| Formula | Space group | Method | Calculated energy gap [eV] |
|---|---|---|---|
| rhombohedral Nb₅Ta₂Hf | R3̄m | DFT-r2SCAN | 0.0 |